First-principles data

DFT-LDA gives the (101) surface of CaLaCo4As4 in P4/mmm (14.8 Å film) a net magnetization of 0.16 μ_B/atom.